## Cs6OSe2 [P-3m1, No. 164], same cell size and shape as Rb6OSe2
hybrid DFT (HSE06) results
theoretical band-gap energy: 3.32 eV

## WMo2Se6 [P-6m2, No. 187], (0001) biaxial strain, ε = -3%
GFN1-xTB (tight binding) results
remark: doubtful: it relaxed to a cell whose proportions differ from the given one's by over 8%
effective mass of electrons: 0.71 m₀

## MgZn4Se2Te3 [R3m, No. 160], -1% uniaxial strain parallel to [11-20]
DFT (PBEsol) results
average volume per atom: 26.5 Å³/atom

## MgSc2HfO6 [P-6m2, No. 187]
SevenNet-l3i5 (machine-learned potential) results
lowest ω_opt(Γ) (< 0 if imaginary): -47.27 cm⁻¹

## CrCo4Ga3 [P4/mmm, No. 123]
DFT (PBEsol) results
average volume per atom: 11.4 Å³/atom

## rhombohedral lanthanum gallate, sheared by +1.8% between the [0001] and [1-100] axes
DFT (r2SCAN) results
remark: doubtful
hole eff. mass (directional harmonic avg.): 1.418 m₀

## Ga2BiSb [P-4m2, No. 115], P-4m2 configuration, 17% heteroatomic pairs
DFT (r2SCAN) results
enthalpy of formation: -0.12 eV/atom

## Nb3MoAl2C2 [P3m1]
HSE12s results
incompressibility: 199 GPa

## RhTeCl [C2/m], +2.4% shear strain between [001] and [010]
rev-vdW-DF2 results
hole eff. mass (directional harmonic avg.): 1.013 m₀
E_strained − E_unstrained: 1.269 meV/atom
τ: 0.736 GPa

## X2-scandium oxyorthosilicate [C2/c, No. 15], (001) biaxial strain, ε = -0.75%
hybrid DFT (HSE06) results
theoretical lowest direct band-gap energy E_dir: 6.484 eV

## MnCoIn [I4mm]
HISS results
theoretical band-gap energy: 0.00 eV

## La3BiSe2 [P-3m1, No. 164], at p = 0.5 GPa
hybrid DFT (HSE06) results
DOS within ~0.2 eV of EF: 0.361 states/eV per atom

## FeRh4In5 [P4/mmm, No. 123]
DFT (PBEsol) results
average volume per atom: 16.1 Å³/atom

## NaFe2BiO6 [R3, No. 146], spin-polarized, FM
DFT (PBEsol) results
DOS within ~0.2 eV of EF: 0.364 states/eV per atom
spin polarization P close to the Fermi level: -19.39 %
highest spin moment of any atom: 2.577 μB

## Ag3InGa2Se6 [C2/m, No. 12], +3% uniaxial strain parallel to [100]
DFT (PBEsol) results
DOS within ~0.4 eV of EF: 0.331 states/eV per atom
E_strained − E_unstrained: 3.345 meV/atom
uniaxial stress (+ tensile, − compressive): 1.741 GPa

## Zr2Ta2C3 [C2/m, No. 12]
DFT (r2SCAN) results
incompressibility: 226 GPa